ZrNCl(0001) [P3̄m1, trigonal] / band alignment in G0W0 (on r2SCAN's bands) / IP (G0W0, most stable surface) 7.66 eV / E_vac − E_CBM (G_0W_0) 4.61 eV